We ran ωB97M-V with measured sublimation enthalpies on the reaction Ir(CH2CHCHCH2)Cp(g) + 31/10 N2H4(g) → Ir(s) + 31/5 HCN(g) + 3 H2(g) + 14/5 CH4(g) (remark: this method missed its lab check) and found that its reaction enthalpy ΔH at T = 298 K is 1.17 eV.
When the reaction WO2Cl2(g) + 3/8 (CH3)2NNH2(g) → W(s) + 3/4 CO2(g) + 3/8 N2(g) + 2 HCl(g) + 1/2 H2O(g) is calculated with CCSD(T) with measured sublimation enthalpies, the reaction enthalpy ΔH at T = 298 K is 0.86 eV.